At the r2SCAN on HSE06 geometries level, Zn at a substitutional site paired with C at a substitutional site (ZnSi–CSi) in diamond cubic Si (Fd-3m, cubic) (charge 0, spin 1, about C3v symmetry, nucleus: Si with 3 Si at 2.35 Å and 1 Zn at 2.55 Å, with the most spin, mean of 3 alike) (remark: the isotropic part lacks core polarization) shows a ²⁹Si isotropic hyperfine coupling constant of -58.8 MHz and an A_dip(²⁹Si) (A∥ = A_iso + 2A_dip) of -14.1 MHz.